DFT results

LiNbO3-type MgTiO3 (R3c) by hybrid DFT (HSE06) => electron effective mass m* 1.70 m0